{"compound": "GdPd2Ga2Si (gadolinium palladium gallium silicide)", "space_group": "Cmmm, no. 65", "method": "DFT (PBEsol)", "mean nearest-neighbour (NN) distance of silicon for a coordination number of 8 [angstrom]": 2.581}